DFT results

formula  case  theory  remark  ε_vert(-1→-2) − E_VBM(a-HfO2) [eV]  Franck-Condon shift in the final state of the -1 → -2 charge transition [eV]  total mass-weighted displacement, -1/-2 [amu^½ Å]
interstitial O atom in the vicinity of the a-HfO2/a-Al2O3 interface  amorphous Al2O3 layer, 0.9 Å away from interface 2, bonded to 2 oxygen when the charge is +2, and to 2 aluminum and 2 hafnium when it is -2  hybrid DFT (HSE06)  one site in one model; a metastable level; includes a wider rearrangement of the stack; the defect moves or rebonds away from this site; not converged with the cell's size; this method missed its lab check; includes rebonding  3.23  1.84  4.5